Task: estimate the PBEsol on r²SCAN geometries result for interstitial Sr in organosilicate glass (SiCOH) with a CH3/Si ratio of 2/3 (charge +2, mean over cells) (remark: not checked against measurements; the glass is a bond-switching model).
Answer: energy barrier to migrate 10 Å from the most stable site 1.57 eV